Calculated properties

We ran r2SCANh on Ba4TeO3 [#221] (remark: doubtful: it includes the strain energy of another functional's geometry) and found that its ΔE_mix vs. Fm-3m BaO and Fm-3m BaTe is 568.5 meV/atom.